Simulation summary

Q: What does DFT (r2SCAN) give for an O vacancy with added SH near the interface of amorphous HfO2 on amorphous In2O3 (depth in a-In2O3 = 0.6 Å, relative to interface 1) (remark: one site in one model; the glass itself may hold the carrier; the passivant doesn't stay bonded at the defect; includes a wider rearrangement of the stack; the same calculation in HSE06 missed its lab check)?
A: The trap energy E_T − E_V for the +3/+1 transition, with respect to the a-In2O3 valence band is 1.12 eV.